DFT results

α-aluminium oxide, (Y_Al–Zr_Al) defect complex, charge -1, spin 1, about C1 symmetry, nucleus: O with 2 Al at 1.73 to 1.81 Å, 1 Y at 2.10 Å and 1 Zr at 2.14 Å, 2.14 Å from the atom with the most spin; DFT-HSE06; N_p↑ − N_p↓ in the atom's PAW sphere: 0.002 electrons
monoclinic hafnium dioxide (P21/c), (Mg_Hf–S_O) defect complex, charge -1, spin 1/2, on the O site with 3 Hf at a mean 2.08 Å, about C1 symmetry, nucleus: O with 3 Hf at 2.08 to 2.14 Å, 3.0 Å from the atom with the most spin; DFT-HSE06 (remark: this charge is never the stable one); N_p↑ − N_p↓ in the atom's PAW sphere: 0.019 electrons